Computed values

crystal, symmetry, method, remark, result
Si2GeS6, No. 43, r2SCAN, -, ε∞ (isotropic average) 4.165; polarization-averaged long-wavelength refractive index 2.041
InAlSe3, No. 9, r2SCAN, without LO-TO splitting, highest-frequency Γ mode without LO–TO splitting 403 cm-1